Calculated properties

Task: estimate the r²SCAN+rVV10 with the gap of HSE06, with independent particles result for wurtzite-derived Mg2N3Sb.
Answer: Im(ñ) of the film at 193 nm 0.77 and optical constant n of the film at a wavelength of 193 nm 2.64

Q: What does r²SCAN with the gap of HSE06, with independent particles give for Sc4Ga4Ti8TaNb3Sb4O48 [Cm]?
A: The Im(ñ) of the film at 193 nm is 1.14 and the optical constant n of the film at a wavelength of 193 nm is 2.21.

Q: What does r²SCAN+U with the gap of HSE06, with independent particles give for copper(II) molybdate-III?
A: The Im(ñ) of the film at 193 nm is 1.55 and the optical constant n of the film at a wavelength of 193 nm is 1.97.

Q: What does r²SCAN with the gap of HSE06, with independent particles give for GaO6TaTi [No. 102]?
A: The Im(ñ) of the film at 193 nm is 0.93 and the optical constant n of the film at a wavelength of 193 nm is 2.34.